First-principles data

Task: estimate the PBEsol ΔSCF on r²SCAN+rVV10 geometries result for a surface O atom (bonded to Si; accepting an H bond from N, accepting an H bond from O; 0.1 Å below the adsorbate-free surface's top heavy atom) beside reacted NEt3 (turned into C6H16N (with H from the slab, with no bond to the surface)) on a-SiO$_2$ (4.1 OH/nm²) (adsorption density 0.69 nm⁻²) (remark: its lab check passed, but had no case like this; one small patch, and a learned potential made the glass; the surface is metastable, as it has a lower form; other products may be lower).
Answer: O 1s core-electron binding energy (CEBE) from the adsorbate-free substrate's vacuum level on a scale anchored to one measured line 536.01 eV and O 1s binding energy shift relative to the substrate peak -2.15 eV